## L12 Pt3Co, double counting: fixed, bands: r2scan, kelvin: 600
r2SCAN+DMFT at 600 K with a fixed double counting, paramagnetic, with an assumed rate for phonons results
remark: with mostly assumed scattering
electrical resistivity at 600 K from dynamical mean-field theory: 28 μΩ cm

## Ni4LiO5 (space group I4/m), double counting: following, bands: r2scan, kelvin: 600
r2SCAN+DMFT at 600 K, paramagnetic, with an assumed rate for phonons results
electrical resistivity at 600 K from dynamical mean-field theory: 311 μΩ cm

## FeZn3 (space group P63/mmc), double counting: fixed, bands: r2scan, kelvin: 600
r2SCAN+DMFT at 600 K with a fixed double counting, paramagnetic, with an assumed rate for phonons results
electrical resistivity at 600 K from dynamical mean-field theory: 119 μΩ cm

## VRuO4 (space group P2_1/c), double counting: following, bands: r2scan, kelvin: 600
r2SCAN+DMFT at 600 K, paramagnetic, with an assumed rate for phonons results
remark: with mostly assumed scattering
electrical resistivity at 600 K from dynamical mean-field theory: 332 μΩ cm
thermoelectric power calculated within DMFT at 600 K: 19 μV/K

## Co3MnTi2Sb3 (space group Imm2), double counting: fixed, bands: r2scan, kelvin: 600
r2SCAN+DMFT at 600 K with a fixed double counting, paramagnetic, with an assumed rate for phonons results
electrical resistivity at 600 K from dynamical mean-field theory: 615 μΩ cm
thermoelectric power calculated within DMFT at 600 K: -41 μV/K

## Fe14MnV5Ti4Si8 (space group F-43m), double counting: fixed, bands: r2scan, kelvin: 600
r2SCAN+DMFT at 600 K with a fixed double counting, paramagnetic, with an assumed rate for phonons results
remark: with mostly assumed scattering
electrical resistivity at 600 K from dynamical mean-field theory: 665 μΩ cm
thermoelectric power calculated within DMFT at 600 K: -64 μV/K

## Co2YGe (space group Pnma), double counting: fixed, bands: r2scan, kelvin: 600
r2SCAN+DMFT at 600 K with a fixed double counting, paramagnetic, with an assumed rate for phonons results
remark: with mostly assumed scattering
electrical resistivity at 600 K from dynamical mean-field theory: 105 μΩ cm

## Al2Mn3Si4 (space group C2), double counting: fixed, bands: r2scan, kelvin: 600
r2SCAN+DMFT at 600 K with a fixed double counting, paramagnetic, with an assumed rate for phonons results
electrical resistivity at 600 K from dynamical mean-field theory: 447 μΩ cm

## Cu7Mn (space group C2/m)
r2SCAN+DMFT at 600 K with a fixed double counting, paramagnetic, with an assumed rate for phonons results
electrical resistivity at 600 K from dynamical mean-field theory: 69 μΩ cm
thermoelectric power calculated within DMFT at 600 K: 27 μV/K

## MnFeB (space group C2/m), double counting: fixed, bands: r2scan, kelvin: 600
r2SCAN+DMFT at 600 K with a fixed double counting, paramagnetic, with an assumed rate for phonons results
electrical resistivity at 600 K from dynamical mean-field theory: 73 μΩ cm
thermoelectric power calculated within DMFT at 600 K: 0.0 μV/K

## SnCo4MnZr2Sb2 (space group P3m1), double counting: fixed, bands: r2scan, kelvin: 600
r2SCAN+DMFT at 600 K with a fixed double counting, paramagnetic, with an assumed rate for phonons results
electrical resistivity at 600 K from dynamical mean-field theory: 468 μΩ cm
thermopower S (DMFT, PM phase, 600 K): -30 μV/K

## AgPd2Co (space group P-6m2), double counting: fixed, bands: r2scan, kelvin: 600
r2SCAN+DMFT at 600 K with a fixed double counting, paramagnetic, with an assumed rate for phonons results
electrical resistivity at 600 K from dynamical mean-field theory: 65 μΩ cm
thermoelectric power calculated within DMFT at 600 K: -23 μV/K

## FeMn3Si4 (space group R3), double counting: fixed, bands: r2scan, kelvin: 600
r2SCAN+DMFT at 600 K with a fixed double counting, paramagnetic, with an assumed rate for phonons results
electrical resistivity at 600 K from dynamical mean-field theory: 184 μΩ cm

## Mn2AsTe (space group P-6m2), double counting: fixed, bands: r2scan, kelvin: 600
r2SCAN+DMFT at 600 K with a fixed double counting, paramagnetic, with an assumed rate for phonons results
electrical resistivity at 600 K from dynamical mean-field theory: 207 μΩ cm
thermopower S (DMFT, PM phase, 600 K): 2 μV/K

## Fe8K2CsTe8 (space group Cm)
r2SCAN+DMFT at 600 K with a fixed double counting, paramagnetic, with an assumed rate for phonons results
electrical resistivity at 600 K from dynamical mean-field theory: 1070 μΩ cm
thermopower S (DMFT, PM phase, 600 K): -12 μV/K

## PtNiMn6Th2P24 (space group R-3), double counting: fixed, bands: r2scan, kelvin: 600
r2SCAN+DMFT at 600 K with a fixed double counting, paramagnetic, with an assumed rate for phonons results
remark: with mostly assumed scattering
electrical resistivity at 600 K from dynamical mean-field theory: 336 μΩ cm
thermoelectric power calculated within DMFT at 600 K: 97 μV/K

## AlMnCo2 (space group Fm-3m), double counting: fixed, bands: r2scan, kelvin: 600
r2SCAN+DMFT at 600 K with a fixed double counting, paramagnetic, with an assumed rate for phonons results
electrical resistivity at 600 K from dynamical mean-field theory: 178 μΩ cm
thermopower S (DMFT, PM phase, 600 K): 7 μV/K

## Fe8K5Te10 (space group I4/m), double counting: fixed, bands: r2scan, kelvin: 600
r2SCAN+DMFT at 600 K with a fixed double counting, paramagnetic, with an assumed rate for phonons results
electrical resistivity at 600 K from dynamical mean-field theory: 711 μΩ cm
thermopower S (DMFT, PM phase, 600 K): -41 μV/K

## Rh4La3CaO14 (space group Pmma)
r2SCAN+DMFT at 600 K, paramagnetic, with an assumed rate for phonons results
electrical resistivity at 600 K from dynamical mean-field theory: 375 μΩ cm

## Cu3GeO4 (space group R3m), double counting: following, bands: r2scan, kelvin: 600
r2SCAN+DMFT at 600 K, paramagnetic, with an assumed rate for phonons results
remark: with mostly assumed scattering
electrical resistivity at 600 K from dynamical mean-field theory: 581 μΩ cm
thermoelectric power calculated within DMFT at 600 K: 34 μV/K

## BeNiFe14V4Ti4Si8 (space group F-43m), double counting: fixed, bands: r2scan, kelvin: 600
r2SCAN+DMFT at 600 K with a fixed double counting, paramagnetic, with an assumed rate for phonons results
remark: with mostly assumed scattering
electrical resistivity at 600 K from dynamical mean-field theory: 302 μΩ cm

## NiCoMnSi (space group F-43m), double counting: fixed, bands: r2scan, kelvin: 600
r2SCAN+DMFT at 600 K with a fixed double counting, paramagnetic, with an assumed rate for phonons results
electrical resistivity at 600 K from dynamical mean-field theory: 137 μΩ cm
thermoelectric power calculated within DMFT at 600 K: -10 μV/K

## MoCoN2 (space group P6_3/mmc), double counting: following, bands: r2scan, kelvin: 600
r2SCAN+DMFT at 600 K, paramagnetic, with an assumed rate for phonons results
remark: with mostly assumed scattering
electrical resistivity at 600 K from dynamical mean-field theory: 111 μΩ cm
thermoelectric power calculated within DMFT at 600 K: 0.0 μV/K

## Cu6MnLi (space group Fm-3m), double counting: fixed, bands: r2scan, kelvin: 600
r2SCAN+DMFT at 600 K with a fixed double counting, paramagnetic, with an assumed rate for phonons results
electrical resistivity at 600 K from dynamical mean-field theory: 62 μΩ cm
thermoelectric power calculated within DMFT at 600 K: 45 μV/K

## InFe (space group P4/mmm), double counting: fixed, bands: r2scan, kelvin: 600
r2SCAN+DMFT at 600 K with a fixed double counting, paramagnetic, with an assumed rate for phonons results
electrical resistivity at 600 K from dynamical mean-field theory: 210 μΩ cm
thermopower S (DMFT, PM phase, 600 K): -7 μV/K

## CoFe3Ge4 (space group R3), double counting: fixed, bands: r2scan, kelvin: 600
r2SCAN+DMFT at 600 K with a fixed double counting, paramagnetic, with an assumed rate for phonons results
electrical resistivity at 600 K from dynamical mean-field theory: 317 μΩ cm

## MnFeSi2 (space group P21), double counting: fixed, bands: r2scan, kelvin: 600
r2SCAN+DMFT at 600 K with a fixed double counting, paramagnetic, with an assumed rate for phonons results
remark: with mostly assumed scattering
electrical resistivity at 600 K from dynamical mean-field theory: 205 μΩ cm

## Ga3Co2Mn5V2 (space group I4mm), double counting: fixed, bands: r2scan, kelvin: 600
r2SCAN+DMFT at 600 K with a fixed double counting, paramagnetic, with an assumed rate for phonons results
electrical resistivity at 600 K from dynamical mean-field theory: 199 μΩ cm
thermoelectric power calculated within DMFT at 600 K: 9 μV/K

## pyrite-type ruthenium dioxide
r2SCAN+DMFT at 600 K, paramagnetic, with an assumed rate for phonons results
remark: with mostly assumed scattering
electrical resistivity at 600 K from dynamical mean-field theory: 96 μΩ cm
thermoelectric power calculated within DMFT at 600 K: 6 μV/K

## PtCo5 (space group Cmmm), double counting: fixed, bands: r2scan, kelvin: 600
r2SCAN+DMFT at 600 K with a fixed double counting, paramagnetic, with an assumed rate for phonons results
electrical resistivity at 600 K from dynamical mean-field theory: 23 μΩ cm

## CuPd2Co (space group P-6m2), double counting: fixed, bands: r2scan, kelvin: 600
r2SCAN+DMFT at 600 K with a fixed double counting, paramagnetic, with an assumed rate for phonons results
electrical resistivity at 600 K from dynamical mean-field theory: 70 μΩ cm
thermoelectric power calculated within DMFT at 600 K: -24 μV/K

## Al3Co2Mn5V2 (space group P-3m1)
r2SCAN+DMFT at 600 K with a fixed double counting, paramagnetic, with an assumed rate for phonons results
electrical resistivity at 600 K from dynamical mean-field theory: 217 μΩ cm
thermoelectric power calculated within DMFT at 600 K: 11 μV/K